DFT results

According to HSE, BiY2O2 (I4/mmm, no. 139) (+1.2% biaxial strain in the (100) plane) has a density of electronic states g(E) within roughly 0.2 eV on either side of the Fermi level of 0.099 states/eV per atom, an elastic strain energy of 1.387 meV per atom and an average in-plane stress (tensile positive) of 1.341 GPa.
At the r2SCAN+rVV10 level, Sn3TaS5Se3 (Pm, no. 6) shows a heat of formation of -0.66 eV/atom.
According to GGA-PBEsol, PdNiRh4La2B2 (I4/mmm, no. 139) (-1.5% uniaxial strain along [001]) has a softest optical mode frequency at q = 0 (negative if unstable) of 47.09 1/cm.
According to DSH, Ti2SnGeO8 (Cmmm) (on the lattice of Hf2SnGeO8) has a calculated E_g (direct) of 3.541 eV.